Computed values

Formula	Case	Theory	Remark	Result
V_Ga near the HfO2/GaN(0001) interface	1.6 Å into the GaN from interface 2 (N-face (000-1) GaN against HfO2), site bonded to 4 N	TASK	one site in one model; includes a wider rearrangement of the stack; not converged with the cell's size; the same calculation in HSE06 missed its lab check	effective U for charge state +2 0.66 eV; effective U for charge state +1 0.39 eV; effective U for charge state 0 0.36 eV; effective U for charge state -1 0.67 eV; effective U for charge state -2 -1.56 eV
amorphous In-Ga-O with In:Ga = 2:1	Ga atom (neighbours O at 1.80, 1.88 and 1.90 Å; H at 1.73 Å; nearest metal In at 3.21 Å; 1.73 Å from the defect) at an O vacancy holding one H (charge +1; as H on metal; the missing O was bonded to 2 In and 1 Ga; nearest metals Ga at 1.9 Å, In at 2.1 Å, In at 2.2 Å, In at 3.4 Å and In at 3.6 Å)	LAK on r2SCAN geometries	such values missed their lab check; a learned potential made the glass	C_Q(⁷¹Ga) -22.6 MHz; asymmetry parameter η of the electric field gradient tensor 0.72